First-principles data

Formula  Symmetry  Theory  Formation energy [eV per atom]
SiSe  P21/c, #14  r2SCAN  -0.34
Ir3Ge7  Im-3m, #229  r2SCAN  -0.23